Simulation summary

* Ta2TiSi3C6 (P3m1): GGA-PBEsol lowest optical phonon frequency at Γ (imaginary shown as negative) 45.95 cm-1
* Al<sub>3</sub>PAsSb (P3m1): r2SCAN meta-GGA lowest optical phonon frequency at Γ (imaginary shown as negative) 41.90 cm-1
* InAl4As2Sb3 (Cm), +1% uniaxial strain along [010]: GGA-PBEsol lowest optical phonon frequency at Γ (imaginary shown as negative) 40.72 cm-1
* wurtzite gallium nitride (P6<sub>3</sub>mc): r2SCAN meta-GGA lowest optical phonon frequency at Γ (imaginary shown as negative) 142.6 cm-1, average κ<sub>L</sub> at 300 K 230.2 W/mK, κ<sub>L</sub> (⊥ c, 300 K) 231.4 W/mK, c-axis lattice thermal conductivity at 300 K 227.9 W/mK, average κ<sub>L</sub> at 300 K (isotopically pure) 316.9 W/mK [experimental value: thermal conductivity 2 W/(cm K) (approximate), thermal conductivity 2 W/(cm K) (single crystal, 1e+18 carriers per cm³, in the basal plane, 298 K, n-type, laser flash), thermal conductivity 2 W/(cm K), or 200 W/(m K) (single crystal, 1e+18 carriers per cm³, along c, 298 K, n-type, laser flash)]
* BaSi2 (P4332), +2% biaxial strain in the (111) plane: HSE06 hybrid DFT lowest optical phonon frequency at Γ (imaginary shown as negative) 52.44 cm-1
* magnesium hexafluorotitanate (Fm-3m): DFT-LDA lowest optical phonon frequency at Γ (imaginary shown as negative) -63.61 cm-1
* ordered InAs<sub>0.8</sub>Sb<sub>0.2</sub> (R3m), under uniaxial strain of +0.75% in the [11-20] direction: GGA-PBEsol lowest optical phonon frequency at Γ (imaginary shown as negative) 26.71 cm-1
* InTa<sub>3</sub> (P4/mmm), +2.4% equibiaxial strain in (100), other strain components zero: HSE06 hybrid DFT lowest optical phonon frequency at Γ (imaginary shown as negative) 101.4 cm-1
* NbVSiGe (Pmm2): PET-MAD-S 1.6 (machine-learned potential) lowest optical phonon frequency at Γ (imaginary shown as negative) 147.6 cm-1
* Li<sub>2</sub>GeTe<sub>3</sub> (Imm2): GGA-PBEsol lowest optical phonon frequency at Γ (imaginary shown as negative) 14.09 cm-1
* ZnSnSbBi (R3m): r2SCAN meta-GGA (remark: metallic, and in good metals electrons carry most of the heat; the lattice part leaves out scattering by electrons, so may be too high) lowest optical phonon frequency at Γ (imaginary shown as negative) 30.79 cm-1, average κ<sub>L</sub> at 300 K 7.056 W/mK, κ<sub>L</sub> (⊥ c, 300 K) 7.891 W/mK, c-axis lattice thermal conductivity at 300 K 5.387 W/mK, average κ<sub>L</sub> at 300 K (isotopically pure) 7.136 W/mK
* SrAgAuGe2 (I-4m2): PET-OMat-S (machine-learned potential) lowest optical phonon frequency at Γ (imaginary shown as negative) 46.23 cm-1
* VCu<sub>2</sub>LiSe<sub>4</sub> (P-42m): HSE06 hybrid DFT lowest optical phonon frequency at Γ (imaginary shown as negative) 68.67 cm-1
* Si5C4Ge (I-4): PET-MAD-S 1.6 (machine-learned potential) lowest optical phonon frequency at Γ (imaginary shown as negative) 245.7 cm-1, average κ<sub>L</sub> at 300 K 124.7 W/mK, κ<sub>L</sub> (⊥ c, 300 K) 128.6 W/mK, c-axis lattice thermal conductivity at 300 K 116.8 W/mK, average κ<sub>L</sub> at 300 K (isotopically pure) 148.3 W/mK
* ordered Ga<sub>0.5</sub>Al<sub>0.5</sub>P<sub>0.5</sub>Sb<sub>0.5</sub> (Pmm2): GGA-PBEsol lowest optical phonon frequency at Γ (imaginary shown as negative) 72.25 cm-1, average κ<sub>L</sub> at 300 K 24.37 W/mK, average κ<sub>L</sub> at 300 K (isotopically pure) 24.98 W/mK
* GaBAs2 (R3m): r2SCAN meta-GGA lowest optical phonon frequency at Γ (imaginary shown as negative) 86.68 cm-1
* TiHf<sub>2</sub>N (Immm): GGA-PBEsol lowest optical phonon frequency at Γ (imaginary shown as negative) 131.1 cm-1, electron-phonon coupling constant λ 0.336, electronic mean free path at T = 300 K 5.815 nm
* Zn<sub>3</sub>PbSe<sub>3</sub>Te (P3m1), fixed CdZn<sub>3</sub>Se<sub>3</sub>Te cell: r2SCAN meta-GGA lowest optical phonon frequency at Γ (imaginary shown as negative) -26.27 cm-1
* phosphorus (R-3m), at p = 4 GPa: PBEsol+D3(BJ) lowest optical phonon frequency at Γ (imaginary shown as negative) 99.05 cm-1
* ordered AlAs<sub>0.6</sub>Sb<sub>0.4</sub> (Imm2): PET-MAD-S 1.6 (machine-learned potential) lowest optical phonon frequency at Γ (imaginary shown as negative) 59.63 cm-1, average κ<sub>L</sub> at 300 K 31.66 W/mK, average κ<sub>L</sub> at 300 K (isotopically pure) 32.09 W/mK
* Ga<sub>3</sub>PAsSb (Imm2): GGA-PBEsol lowest optical phonon frequency at Γ (imaginary shown as negative) 56.89 cm-1
* GaIn4P2As3 (Imm2), +3% biaxial strain in the (001) plane: SOGGA11 lowest optical phonon frequency at Γ (imaginary shown as negative) -46.15 cm-1
* ordered Mg<sub>0.25</sub>Zn<sub>0.75</sub>S<sub>0.25</sub>Te<sub>0.75</sub> (R3m): r2SCAN meta-GGA lowest optical phonon frequency at Γ (imaginary shown as negative) 59.65 cm-1, mean clamped-ion dielectric constant 6.629, long-wavelength index of refraction (isotropic average) 2.575
* potassium peroxide (P-62m): r2SCAN meta-GGA lowest optical phonon frequency at Γ (imaginary shown as negative) 108.9 cm-1
* Al<sub>3</sub>CoPt<sub>2</sub> (P4/mmm), under uniaxial strain of +0.75% in the [110] direction: GGA-PBEsol lowest optical phonon frequency at Γ (imaginary shown as negative) 51.37 cm-1
* Cu2Sb-type manganese aluminum germanide: HSEsol (remark: doubtful) lowest optical phonon frequency at Γ (imaginary shown as negative) 116.8 cm-1
* MgCaGe (P4/nmm): GGA-PBEsol lowest optical phonon frequency at Γ (imaginary shown as negative) 107.0 cm-1
* ordered Sn<sub>0.875</sub>Ge<sub>0.125</sub>AsSe (P2), at p = 3 GPa: r2SCAN+D3(BJ) lowest optical phonon frequency at Γ (imaginary shown as negative) 27.04 cm-1
* Ba2SrCu3O6 (C2/m), +2.4% biaxial strain in the (100) plane, other dimensions held: PET-OMAD-S (machine-learned potential) lowest optical phonon frequency at Γ (imaginary shown as negative) 84.41 cm-1
* gold diantimonide (Pnnm): HSE06 hybrid DFT lowest optical phonon frequency at Γ (imaginary shown as negative) 45.01 cm-1
* Cs<sub>5</sub>H<sub>3</sub>F<sub>2</sub> (C2/m), +2.4% (001) biaxial strain: r2SCAN meta-GGA lowest optical phonon frequency at Γ (imaginary shown as negative) 33.59 cm-1, mean clamped-ion dielectric constant 2.600, long-wavelength index of refraction (isotropic average) 1.613
* SrMgOTe (P63mc): SevenNet-l3i5 (machine-learned potential) lowest optical phonon frequency at Γ (imaginary shown as negative) 45.42 cm-1